Calculated properties

At the r²SCAN level, InGaSbAs (Cm, No. 8) shows a ⟨d⟩ from the Sb site to its 4 NNs of 2.712 Å.
At the r²SCAN level, In3AlSb2As2 (C2) shows a ⟨d⟩ from the Sb site to its 4 NNs of 2.783 Å.
At the GGA-PBEsol level, In4Ga2Sb3As3 (Cm) shows a ⟨d⟩ from the Sb site to its 4 NNs of 2.737 Å.
At the GGA-PBEsol level, SbAl3PAs3 (Pm, No. 6) shows a ⟨d⟩ from the Sb site to its 4 NNs of 2.749 Å.
At the GGA-PBE level, Ga5AlSbAs5 (Pm, No. 6) shows a ⟨d⟩ from the Sb site to its 4 NNs of 2.630 Å.
According to GGA-PBEsol, Rb2AgSbO4 (P21/m, No. 11) has a ⟨d⟩ from the Sb site to its 4 NNs of 1.905 Å.
At the GGA-PBE level, InAlGaSb3 (indium aluminum gallium antimonide) (Cm, No. 8) shows a ⟨d⟩ from the Sb site to its 4 NNs of 2.755 Å.
According to GGA-PBEsol, SbGa2Al3N6 (Cm, No. 8) (remark: doubtful: the cells may differ in a second way, such as a distortion that only some of them made, so their differences needn't come from the stated change) has a ⟨d⟩ from the Sb site to its 4 NNs of 2.222 Å.
According to GGA-PBEsol, In2GaSbAs2 (Cm, No. 8) has a ⟨d⟩ from the Sb site to its 4 NNs of 2.751 Å.
At the GGA-PBEsol level, PdSb2 (C2/c) shows a ⟨d⟩ from the Sb site to its 4 NNs of 2.724 Å.
At the GGA-PBEsol level, GaAl3Sb4 (gallium aluminum antimonide) (Cm, No. 8) shows a ⟨d⟩ from the Sb site to its 4 NNs of 2.665 Å.
According to r²SCAN, GaAlSb2 (gallium aluminum antimonide) (Cm, No. 8) has a ⟨d⟩ from the Sb site to its 4 NNs of 2.668 Å.
According to GGA-PBEsol, In3Al2GaSb3As3 (Cm, No. 8) has a ⟨d⟩ from the Sb site to its 4 NNs of 2.719 Å.
According to GGA-PBE, Sb2Ga3As5 (Cm, No. 8) (remark: doubtful: the cells may differ in a second way, such as a distortion that only some of them made, so their differences needn't come from the stated change) has a ⟨d⟩ from the Sb site to its 4 NNs of 2.903 Å.
According to GGA-PBE, In2GaAlSb4 (indium gallium aluminum antimonide) (Pm, No. 6) has a ⟨d⟩ from the Sb site to its 4 NNs of 2.784 Å.
At the GGA-PBE level, SbAl2PAs2 (Cm) shows a ⟨d⟩ from the Sb site to its 4 NNs of 2.772 Å.
At the GGA-PBE level, InGa2AlSb4 (indium gallium aluminum antimonide) (Pm, No. 6) shows a ⟨d⟩ from the Sb site to its 4 NNs of 2.741 Å.
At the LDA level, Sb7GaAs8 (Pm, No. 6) shows a ⟨d⟩ from the Sb site to its 4 NNs of 2.802 Å.
At the GGA-PBEsol level, Ga7AlSb3As5 (Cm, No. 8) shows a ⟨d⟩ from the Sb site to its 4 NNs of 2.604 Å.